DFT results

Li2PtBr6 in P-31m, No. 162; r2SCAN+rVV10; E_exf per unit area 11.1 meV/Å²; layer exfoliation energy (ΔE_exf) 45 meV atom⁻¹; exfoliation energy E_exf referenced to a more stable stacking sequence 13.2 meV/Å²